Formula, Symmetry, Method, Result
orthorhombic K₄BaP₂S₈, Ibam, r2SCAN+rVV10, "hole effective mass along b 2.9 m_e; hole effective mass along [001] 3.0 m_e; m*h,a 4.2 m_e"
monoclinic Li₂CaAt₄, C2/m, r2SCAN+rVV10, hole effective mass at 2 degrees from the crystallographic c direction 0.80 m_e; hole effective mass at 2° from the normal to the bc plane 1.8 m_e; hole effective mass along b 2.0 m_e
scheelite-type NaTmMo₂O₈, I4̄, r²SCAN, hole effective mass in the ab plane 2.4 m_e; hole effective mass along [001] 12 m_e
orthorhombic Cs₃OsO₅, Cmcm, r²SCAN, "m*h,a 12 m_e; hole effective mass along b 14 m_e"
rhombohedral Ca₂HgUS₆, R3, r2SCAN+rVV10, hole effective mass in the ab plane 2.2 m_e; hole effective mass along [001] 3.1 m_e
monoclinic YBeF₅, C2/c, r²SCAN, hole effective mass at 12° from the normal to the bc plane 8.3 m_e; hole effective mass along b 14 m_e; hole effective mass at 12 degrees from the crystallographic c direction 17 m_e
tetragonal MgGa₂S₄, I4̄2m, r²SCAN, hole effective mass in the ab plane 0.85 m_e; hole effective mass along [001] 4.8 m_e
Rb2ZnGeSe4, I-42m, r2SCAN+rVV10, hole effective mass in the ab plane 0.97 m_e; hole effective mass along [001] 1.2 m_e